MgYNS [P4/mmm] by DFT (PBEsol) (remark: doubtful: two programs disagree under PBEsol) => mean electronic relative permittivity 8.725, long-wavelength refractive index (mean over directions) 2.954
Ag6As2O6SeS [R3] by r2SCAN meta-GGA (remark: doubtful) => mean electronic relative permittivity 6.461, long-wavelength refractive index (mean over directions) 2.542
ordered Mg0.5Cd0.5Se [Cm] by r2SCAN meta-GGA => mean electronic relative permittivity 5.174, long-wavelength refractive index (mean over directions) 2.275
KTlCu4Nb2S8 [Pm], (100)-plane biaxial strain: +1% by r2SCAN meta-GGA => mean electronic relative permittivity 5.549, long-wavelength refractive index (mean over directions) 2.356
Li2TlPO4 [I-42m] by DFT-LDA => mean electronic relative permittivity 3.708, long-wavelength refractive index (mean over directions) 1.926, birefringence (extraordinary less ordinary index) -0.020
Ba3Lu4O9 [R3], shear strain of +2.25% between the [1-100] and [0001] directions by r2SCAN+D3(BJ)-ATM => mean electronic relative permittivity 4.012, long-wavelength refractive index (mean over directions) 2.003
Pd2P4SO11 [P2] by r2SCAN meta-GGA => mean electronic relative permittivity 3.299, long-wavelength refractive index (mean over directions) 1.816
ordered Al0.5In0.5O [I4mm] by DFT-LDA => mean electronic relative permittivity 4.840, long-wavelength refractive index (mean over directions) 2.200, birefringence (extraordinary less ordinary index) 0.183
Ag2LiRhH6 [P-3m1] by DFT-LDA => mean electronic relative permittivity 5.502, long-wavelength refractive index (mean over directions) 2.346
Bi2TeO6 [Ccce], on the lattice of Bi2SeO6 by EV93 => mean electronic relative permittivity 5.612, long-wavelength refractive index (mean over directions) 2.369
HfSi2GeO8 [Cmm2] by DFT (PBEsol) => mean electronic relative permittivity 4.231, long-wavelength refractive index (mean over directions) 2.057
MgZnGeO4 [Imma] by r2SCAN+D3(BJ)-ATM => mean electronic relative permittivity 3.632, long-wavelength refractive index (mean over directions) 1.906
M'-type yttrium tantalate, -1.5% biaxial strain parallel to (010), zero out-of-plane strain by EV93 => mean electronic relative permittivity 4.477, long-wavelength refractive index (mean over directions) 2.116
Sr2AuO2Br [R-3m], on the lattice of Sr2AgO2Br by r2SCAN+D4 => mean electronic relative permittivity 3.673, long-wavelength refractive index (mean over directions) 1.917, birefringence (extraordinary less ordinary index) -0.001
BaTiN2 [P4/nmm] by GAM (remark: doubtful) => mean electronic relative permittivity 8.881, long-wavelength refractive index (mean over directions) 2.980
magnesium telluride (MgTe) [Fm-3m], pressure: 2 GPa by DFT (PBEsol) => mean electronic relative permittivity 9.098, mean lattice thermal conductivity at 300 K 7.885 W/(m K), mean lattice thermal conductivity at 300 K with a single isotope of each element 8.107 W/(m K), long-wavelength refractive index (mean over directions) 3.016, birefringence (extraordinary less ordinary index) 0.000
ordered Mg0.6Zn0.4Se [R-3m] by DFT (PBEsol) (remark: doubtful) => mean electronic relative permittivity 8.655, long-wavelength refractive index (mean over directions) 2.942
Cd6ZnS7 [R3m] by DFT (PBEsol) (remark: doubtful) => mean electronic relative permittivity 6.407, long-wavelength refractive index (mean over directions) 2.531
Mg2SiSe4 [I-42m] by r2SCAN+D4 => mean electronic relative permittivity 4.604, long-wavelength refractive index (mean over directions) 2.146, birefringence (extraordinary less ordinary index) 0.008
MgAu2GeS2Se2 [C2] by DFT (PBEsol) (remark: doubtful) => mean electronic relative permittivity 7.882, long-wavelength refractive index (mean over directions) 2.808
scheelite SrWO4 [I41/a], +1.5% uniaxial strain along [110] by SOGGA => mean electronic relative permittivity 3.562, long-wavelength refractive index (mean over directions) 1.887 [experimental value: unstrained SrWO4 (scheelite, I41/a): refractive index 1.8696 (at 546.1 nm, in the basal plane)]
Cs2TlCl3 [Immm] by AK13 => mean electronic relative permittivity 2.423, long-wavelength refractive index (mean over directions) 1.556
pyrite-type cobalt phosphosulfide by PBEsol+U => mean electronic relative permittivity 17.28, long-wavelength refractive index (mean over directions) 4.157, birefringence (extraordinary less ordinary index) 0.000
CdMg3SeTe3 [P3m1] by AK13 => mean electronic relative permittivity 4.619, long-wavelength refractive index (mean over directions) 2.149